[r2SCAN-L] LaAuAlGa5 (space group P4mm) (remark: doubtful: it includes the strain energy of another functional's geometry): energy of mixing from LaAuGa6 and LaAuAl6 in the P4/mmm structure = 17.82 meV/atom